a-SiO2 (4.1 OH/nm²), Ta atom (bonded to 5 F, and to O of the surface) of intact adsorbed TaF5, surface coverage 0.69 nm⁻²; PBEsol ΔSCF on r²SCAN+rVV10 geometries (remark: not checked against measurements; one small patch, and a learned potential made the glass; the surface is metastable, as it has a lower form; less sure for a transition metal in a compound); Ta 4f7/2 XPS peak shift in binding energy, referenced to Ta with 5 bonded F neighbours in TaF5 vapour -1.48 eV
ordered Ga0.125Al0.875N [Cm, no. 8], Mo interstitial, ordered alloy, at the chemical-potential limit that minimizes the defect formation energy, μ_Mo = -0.16 eV referenced to the element; r²SCAN with HSE06 band edges (remark: a lower state may be missing; the defect may not keep this charge in a larger cell; not checked against measurements); formation energy at the VBM for charge state -3 26.44 eV
gaseous OsF5, name: osmium pentafluoride; ωB97M-V//ωB97X-D3(BJ) (remark: not checked against measurements); VIE 12.02 eV; IE_ad 11.30 eV; vertical electron affinity EA_v 3.53 eV; adiabatic electron affinity (AEA) 4.15 eV; anion VDE 5.01 eV
In-Ga-Zn oxide (amorphous, 1:4:1 metal atomic ratio), O atom (bonded to 1 In, 1 Ga and 1 Zn at 1.87 to 2.14 Å), defect-free, melt-quenched sample 1; r²SCAN with semicore states (remark: such values missed their lab check; a learned potential made the glass); NQCC C_Q for ¹⁷O 5.01 MHz
bare Si(001)-2×1 surface, reaction Si2H6(g) → Si2H5* + H* (dissociative adsorption) at neighbouring atoms of two dimers in one row (bare Ge and bare Ge), 2.36 nm² slab cell; r²SCAN+rVV10; d(Si–Ge) at the TS (bond formed) 2.81 angstrom; d(H–Ge) at the TS (bond formed) 1.90 angstrom; TS bond length of the Si–H bond that is cleaved 1.68 angstrom; lower bound on ν‡ (imaginary mode, absolute value) 202 cm^-1
elementary step Al(CH3CH(CH2)CH3)F* → F* + Al(CH3CH(CH2)CH3)* on the Al/Rh termination of RhAl(110); RPBE//rev-vdW-DF2; activation barrier relative to the adsorbed reactant 0.64 eV
interstitial H in amorphous In-Ga-Zn oxide (In:Ga:Zn = 2:1:3), 162-atom sample no. 7; DD-PBE0 + transition-state theory with r²SCAN prefactors (remark: a learned potential made the glass; the activation energy is too high, to judge by measurements); log10 D_eff [cm²/s] (T = 100 °C, EF = CBM, trapping at q = -1) -22.3; log10 D_eff [cm²/s] (T = 200 °C, EF = CBM, trapping at q = -1) -17.7; log10 D_eff [cm²/s] (T = 300 °C, EF = CBM, trapping at q = -1) -14.7; log10 D_eff [cm²/s] (T = 400 °C, EF = CBM, trapping at q = -1) -12.6
wurtzite GaN with Zn on 16.7% of the cation sites and Zr on 16.7% of the cation sites, (0001) film at +2% biaxial strain, one quasi-random Ga32Zn8Zr8N48 cell; r²SCAN+rVV10 (remark: not checked against measurements); a lattice parameter 3.332 angstrom; c 5.122 angstrom
clean (10-10) surface of ruthenium, etch step NF3(g) → F (on 1 Ru) + NF2 (on 1 Ru) (NF3 breaking its N-F bond), lateral cell area of 0.92 nm²; RPBE//r²SCAN+rVV10 (remark: not checked against measurements; its electronic state is in doubt; r2SCAN+rVV10's magnetism here may be an artefact); energy of the product relative to the separated reactants -2.48 eV
gas-phase oxidative addition of SiH2Cl2 to Ru(CO)4 to form Ru(SiH2Cl)Cl(CO)4; transition-state theory with Eckart tunneling on ωB97M-V//ωB97X-D3(BJ) (remark: this method missed its lab check on rates; overstated, as the saddle lies below the reactants; may be far slower at low pressure); log10 of the per-collision reaction probability at 100 °C in the high-pressure limit -4.8; log10 of the per-collision reaction probability at 200 °C in the high-pressure limit -5.1; log10 of the per-collision reaction probability at 300 °C in the high-pressure limit -5.2; log10 of the per-collision reaction probability at 400 °C in the high-pressure limit -5.3
inward diffusion of H at the Al/Ni-terminated NiAl(110) surface, 1.4 H atoms/nm², from its most stable site up to 2.15 Å deep to that 2.15 to 4.3 Å deep; r²SCAN+rVV10 on rescaled rev-vdW-DF2 geometries (remark: not checked against measurements); overall barrier height excluding zero-point energy 0.64 eV
In-Ga-Zn oxide (amorphous, 5:1:3 metal atomic ratio), In atom (bonded to 6 O; 3.37 Å from the defect) at interstitial H (charge +1; as a hydroxyl; nearest metals In at 2.3 Å, In at 2.5 Å, In at 2.6 Å, Ga at 2.6 Å and In at 3.2 Å); LAK on r²SCAN geometries (remark: such values missed their lab check, which had only other elements; a learned potential made the glass); ¹¹⁵In NMR quadrupolar coupling parameter C_Q 162 MHz